DFT results

| Formula | Symmetry | Case | Functional | Remark | Result |
|---|---|---|---|---|---|
| Pb$_{2}$ZrTiO$_{6}$ (PZT 50/50) | P4mm | under biaxial strain of -3% in the (100) plane | DFT-PBE | - | calculated band gap E$_{g}$ 2.01 eV |
| CaF2-type nickel disilicide | - | uniaxially strained by +1.5% along [001] | DFT-PBEsol | - | mean density of states in a window of roughly ±0.2 eV centred on E$_{F}$ 0.299 states/eV per atom; mean Fermi speed 6.625 10⁵ m/s; elastic strain energy 0.573 meV per atom; axial stress under uniaxial loading (tensile positive) 1.234 GPa |
| sodium magnesium antimonide (NaMgSb) | P4/nmm | under biaxial strain of -3.6% in the (001) plane | DFT-PBE | doubtful | static ε$_{r}$ 15.8 |
| W$_{2}$Mo$_{2}$S$_{3}$Te$_{5}$ | Pm | - | optB88-vdW | - | directionally averaged hole effective mass (harmonic mean) 1.883 mₑ |
| Ca$_{2}$AsCl | P3m1 | under biaxial strain of -1.5% in the (0001) plane | DFT-PBEsol | - | cell volume per atom 28.5 Å3/atom |
| Ru$_{4}$GeSi$_{3}$ | R3 | under biaxial strain of +1% in the (0001) plane | DFT (LDA) | - | calculated minimum direct energy gap 0.276 eV |
| VSnS$_{2}$Se$_{2}$ | P$\bar{6}$m2 | pressure: 6 GPa | PBE+D3(BJ) | - | Fermi-level density of states 0.417 states/eV per atom; degree of spin polarisation around E$_{F}$ -58.70 %; maximum site-projected spin moment 0.623 Bohr magnetons |
| Ba3HfSn2O9 | P4/mmm | - | DFT-PBEsol | - | electron effective mass 0.25 mₑ |
| SnGeTe$_{2}$ | R$\bar{3}$m | - | B3LYP | - | calculated minimum direct energy gap 0.842 eV |
| NaCuH$_{2}$Te$_{2}$ | Pccm | - | WC | - | cell volume per atom 23.5 Å3/atom |
| InS (indium monosulfide) | P$\bar{6}$m2 | under biaxial strain of +1.5% in the (0001) plane | DFT (LDA) | - | lowest optical phonon frequency at Γ (imaginary shown as negative) 25.31 cm⁻¹ |
| LiScO$_{2}$ (lithium scandate) | P4$_{1}$2$_{1}$2 | - | DFT-r2SCAN | - | directionally averaged hole effective mass (harmonic mean) 4.775 mₑ |
| La2ScRuO6 | Fm-3m | - | DFT-PBE | doubtful: it includes the strain energy of another functional's geometry | enthalpy of formation -2.65 eV/atom |
| TiReS4 | P-3m1 | - | optB88-vdW | doubtful: it includes the strain energy of another functional's geometry | enthalpy of formation -0.94 eV/atom |
| LiVOF$_{3}$ | P2$_{1}$ | - | DFT-r2SCAN | - | maximum site-projected spin moment 1.090 Bohr magnetons |
| SnHfO2S | P4/mmm | at 6 GPa | DFT-r2SCAN | - | ΔV/V -4.316 % |
| K-Co-Hg compound KCo$_{2}$Hg$_{9}$ | P6/mmm | - | MACE-MPA-0 (machine-learned potential) | - | cell volume per atom 25.1 Å3/atom |
| Ge3Sn3Si2 | Cm | at 4.5 GPa | PET-OMat-S (machine-learned potential) | - | cell volume per atom 26.7 Å3/atom |
| Fe2Co3Pt | Cmmm | -1% uniaxial strain along [001] | DFT-PBEsol | - | a 4.120 Å; cell length b 12.21 Å; lattice constant c 2.778 Å; mass per unit volume 11.49 g/cm³; average nearest-neighbour interatomic distance 2.409 Å; shortest Pt–X distance (X in the first shell) 2.485 Å |
| Ge$_{2}$BiSbTe$_{5}$ | P1 | - | MACE-MPA-0 (machine-learned potential) | - | cell volume per atom 33.2 Å3/atom |
| magnesium zinc oxide (MgZnO$_{2}$) | R$\bar{3}$m | under biaxial strain of -2% in the (0001) plane | RPBE | - | electron effective mass 0.27 mₑ |
| Ru-Ir-Co compound RuIr$_{4}$Co$_{3}$ | P2 | under +2.25% shear between [001] and [010] | DFT-PBE | doubtful | elastic strain energy 3.696 meV per atom; tangential stress 3.969 GPa |
| HfSi4Ge5 | I-4m2 | - | DFT-PBE | - | mean density of states in a window of roughly ±0.2 eV centred on E$_{F}$ 0.230 states/eV per atom |
| strontium hafnium titanium oxide (Sr$_{3}$HfTi$_{2}$O$_{9}$) | P4/mmm | uniaxially strained by +1.2% along [001] | DFT-PBEsol | - | directionally averaged hole effective mass (harmonic mean) 1.698 mₑ; elastic strain energy 1.639 meV per atom; axial stress under uniaxial loading (tensile positive) 3.655 GPa |